- free-standing (111) slab of polar orthorhombic (Pca21) Hf0.5Zr0.5O2 with 5 cation layers, polar axis c, Hf and Zr in alternate planes, with 6 H2O taken up on each face per 45 Å² cell: r2SCAN+rVV10 (remark: not checked against measurements; some molecules are loosely bound and turn easily; sensitive to the arrangement of H) vacuum level step across the film (positive-polarization side minus negative-polarization side) -2.76 eV, Δ(E_vac − E_VBM) relative to the bare film (bulk VBM, mean of the two faces) -0.89 eV
- free-standing (101) slab of polar orthorhombic (Pca21) ZrO2 with 8 cation layers, polar axis c, with 1 H2O taken up on each face per 37 Å² cell: LDA on r2SCAN+rVV10 geometries (remark: not checked against measurements; it may have no barrier to the lower form; sensitive to the arrangement of H; only metastable) vacuum level step across the film (positive-polarization side minus negative-polarization side) -1.88 eV
- unsupported w-AlN(0001) film (P6_3mc, 6 cation layers), 2×2 cell, with 4 × (OH⁻ added on the positive face and H⁺ added on the negative face) per 33 Å² cell: r2SCAN+rVV10 (remark: not checked against measurements; unsure, as the film's gap is nearly or fully closed in r2SCAN+rVV10; sensitive to the arrangement of H) vacuum level step across the film (positive-polarization side minus negative-polarization side) 2.15 eV
- free-standing (001) slab of polar orthorhombic (Pca21) HfO2 with 6 cation layers, polar axis c, 1×2 cell, with 3 × (F⁻ added on the positive face and O replaced by F on the negative face) per 52 Å² cell: r2SCAN on r2SCAN+rVV10 geometries (remark: not checked against measurements; it may have no barrier to the lower form; only metastable) vacuum level step across the film (positive-polarization side minus negative-polarization side) -0.60 eV